formula, space group, system, functional, remark, defect formation energy [eV]
Rh2LaP2, P3_221, "neutral rhodium-on-phosphorus antisite defect (Rh_P), 30-atom supercell, referenced to the pure elements", DFT-HSE06, doubtful: it includes the strain energy of another functional's geometry, 2.0
AlGa5PAs5, Cm, "neutral arsenic vacancy (V_As) (site 4 of 5), 36-atom supercell, referenced to the pure elements", r2SCAN+D4, doubtful: it includes the strain energy of another functional's geometry, 4.0
Ga2Cd3GeO8, Cm, "neutral oxygen vacancy (V_O) (site 7 of 8), 28-atom supercell, referenced to the pure elements", DFT-PBEsol, -, 4.4
ordered Hf0.5Zr0.5N, Pmmn, "neutral hafnium vacancy (V_Hf), 32-atom supercell, referenced to the pure elements", r2SCAN+D3(BJ), -, 4.4
ZrTiTa2Si8, Amm2, "neutral Ti-on-Si antisite (next to 4 Si, 2 Ta and 2 Ti), 36-atom cell, from the pure elements", AM05, doubtful: it includes the strain energy of another functional's geometry, 0.5
SnHgCu2Se3Te, Cm, "neutral tin-on-mercury antisite defect (Sn_Hg), 32-atom supercell, referenced to the pure elements", DFT-r2SCAN, -, 0.6
TiTaNb, P3m1, "neutral Ta-on-Nb antisite, 27-atom cell, from the pure elements", BEEF-vdW, doubtful: it includes the strain energy of another functional's geometry, 0.1
Al2SSe2, Imm2, "neutral native sulfur interstitial (S_i), 45-atom supercell, referenced to the pure elements", MS-B86bl, doubtful: it includes the strain energy of another functional's geometry, 1.2